orthorhombic FeLi₂I₄ (Pnma) by HSE06 → calculated minimum direct energy gap 3.16 eV
monoclinic UTl₃F₇ (Cm) by HSE06 → calculated minimum direct energy gap 3.32 eV, calculated band gap with SOC 3.07 eV
triclinic Ti₅Fe₇O₁₈ (P1) by r²SCAN → cell volume per atom 10.3 Å³ per atom
orthorhombic Sn₃CuBa₂ (Fmmm) by r²SCAN → K0 42 GPa
Cu2InBSe4 (I-4), pair: B In by a learned potential, in random cells that it relaxed and DFT didn't → MLIP ordering energy (MLIP-relaxed cells, no DFT relaxation) 25 meV atom⁻¹
orthorhombic In₂BiS₄ (Imma) by r²SCAN+rVV10 → calculated band gap 0.00 eV
tetragonal Cu₉KSi₄(110) (I4/mcm) by r²SCAN → work function φ 3.28 eV
monoclinic In₂HgCu₂S₅ (Cm) by HSE06 → heat of formation -0.55 eV atom⁻¹